formula, symmetry, functional, permittivity at 633 nm (ε1), permittivity at 633 nm (ε2)
Ti2N2S, P6_3/mmc, r2SCAN, 19, 7.7